compound & symmetry & case & method & remark & result \\
\hline
monoclinic (P21/c) Hf0.5Zr0.5O2 with La on 6.25% of the cation sites and compensating vacancies on 1.56% of the O sites & - & clamped to the polar phase's (001) plane at +3% biaxial strain, in its own lowest orientation, one quasi-random Hf15Zr15La2O63 cell & r2SCAN+rVV10 & - & mean Born effective charge of La 4.31 e; mean Born effective charge of Hf 5.15 e; mean Born effective charge of Zr 5.22 e; mean Born effective charge of O -2.61 e \\
amorphous InGaZnO$_4$ with 6.9 OH groups/nm² & - & surface In atom (bonded to 4 O; 4.3 Å below the adsorbate-free surface's top heavy atom) beside the adsorbed product of the step O-H* + O-GaMe2* → (O)2GaMe* + CH4 (earlier: GaMe3 binds at O-H and loses Me as CH4), adsorbed at a surface density of 0.86 × 10¹⁴ per cm² & r2SCAN ΔSCF on r2SCAN+rVV10 geometries & its lab check passed, but had no case like this; one small patch, and a learned potential made the glass; the surface is metastable, as it has a lower form; its calibration, in a metal, may not carry over; the product may have lower forms & core-level In 3d5/2 binding energy (from the vacuum level of the adsorbate-free surface, calibrated to one measured line) 449.27 eV \\
alpha-Al$_2$O$_3$ & R$\bar{3}$c & nearest-neighbor C$_{O}$–Va$_{O}$ pair, spin-1/2 center with charge -1 and roughly C1 symmetry & r2SCAN on HSE06 geometries & - & net spin on all the Al atoms 0.57 electrons; net spin on all the C atoms 0.20 electrons; net spin on all the O atoms 0.23 electrons \\
cleavage of chlorine from surface-bound AlBrCl, with AlBr and Cl both staying adsorbed, on Al$_3$Ti(110) terminated by aluminum & - & - & RPBE//rev-vdW-DF2 & this method puts whole depositions too far uphill & reaction energy (each species adsorbed separately) 0.28 eV \\
amorphous Si$_3$N$_4$, surface groups: 4.3 NH$_2$/nm² + 4.3 NH/nm² & - & reaction N-H* + ZrCp(NMe2)3 → N-Zr(C5H5)(NMe2)2* + HNMe2 (ZrCp(NMe2)3 = (cyclopentadienyl)tris(dimethylamido)zirconium), 1.16 nm² slab cell, gas phase at 10 Pa & transition-state theory on optB88-vdW//r2SCAN+rVV10 & r2SCAN+rVV10 missed its lab check on sticking probabilities; its edge-sharing tetrahedra may be unusually reactive; one patch of a glass that a learned potential made; the slab has a lower form & log10 of the net rate per site in s⁻¹, ignoring competing reactions (150 °C) 4.0; log10 of the net rate per site in s⁻¹, ignoring competing reactions (250 °C) 2.8; log10 of the net rate per site in s⁻¹, ignoring competing reactions (350 °C) 1.7; log10 of the net rate per site in s⁻¹, ignoring competing reactions (450 °C) 0.9 \\
(Gd, F)-codoped Hf$_{0.5}$Zr$_{0.5}$O$_2$ in the antipolar Pbca structure (3.12% cation and 1.56% anion substitution, respectively) & - & no applied stress, one SQS realization with cell contents Zr$_{16}$Hf$_{15}$GdO$_{63}$F & r2SCAN+rVV10 & - & mean Bader charge of Gd 2.22 e; mean Bader charge of Hf 2.73 e; mean Bader charge of Zr 2.69 e; mean Bader charge of O -1.36 e; mean Bader charge of F -0.82 e \\
amorphous oxide of In and Ga in the atomic ratio 1:2 & - & Ga atom (neighbours O at 1.83, 1.93, 1.93 and 2.34 Å; H at 1.53 Å; nearest metal Ga at 3.00 Å; 1.53 Å from the defect) at an O vacancy holding one H (charge -1; as H on metal; the missing O was bonded to 1 In and 3 Ga; nearest metals In at 2.0 Å, Ga at 2.1 Å, Ga at 2.2 Å, Ga at 2.4 Å and Ga at 3.2 Å) & LAK ΔSCF on r2SCAN geometries & not checked against measurements; a learned potential made the glass; metals trap two of the electrons, and in HSE06 such forms are almost never as stable as charge +1; without the cell's charged background, about 0.2 eV higher per unit of positive charge & core-level Ga 2p binding-energy shift (relative to its element's mean in the defect-free film) -0.50 eV \\
Cl substituting for Si at the (211) twin boundary in C11b MoSi$_2$ & - & one Si atom replaced by solute per 0.85 nm² of GB, 1.2 Å from the boundary plane & r2SCAN & not checked against measurements & segregation energy from a substitutional site in bulk MoSi2 (negative if bound) -1.62 eV \\